Formula  Space group  Case  Theory  Remark  Isotropic hyperfine coupling constant of ¹⁷⁷Hf [MHz]  Axial part (A∥ − A_iso)/2 of the ¹⁷⁷Hf hyperfine tensor [MHz]
o-HfO2  Pca21, no. 29  Ta substituting for Hf complexed with Si substituting for Hf, charge -2, spin 1/2, about C1 symmetry, nucleus: Hf with 7 O at 2.03 to 2.25 Å, 3.48 Å from the atom with the most spin  HSE06  hardly checked against measurements for such a metal; the electron may be partly the host's own; the isotropic part lacks core polarization  11.5  0.38
zircon-type HfSiO4  -  Sb substituting for Hf, charge 0, spin 1/2, about D2d symmetry, nucleus: Hf with 8 O at 2.11 to 2.26 Å, 6.59 Å from the atom with the most spin, mean of 4 alike  HSE06  this charge is never the stable one; the isotropic part lacks core polarization  3.10  0.22
ordered Hf0.5Zr0.5O2  Pc, no. 7  N substituting for O complexed with Al substituting for Hf, polar orthorhombic phase, Hf and Zr in alternate (001) planes, charge -1, spin 1/2, on the O site with 2 Hf and 1 Zr at a mean 2.11 Å, about C1 symmetry, nucleus: Hf with 6 O at 2.02 to 2.32 Å and 1 N at 2.23 Å, 2.23 Å from the atom with the most spin  DD-PBE0 on HSE06 geometries  this charge is never the stable one; the isotropic part lacks core polarization  -19.6  -0.68